When Ir4P4Se3S in R3 is calculated with PET-OMat-S (machine-learned potential), the atomic volume is 16 A^3/atom.

When LiCu₈ in I4/mmm is calculated with r2SCAN+SOC, the formation enthalpy is 0.0 eV per atom.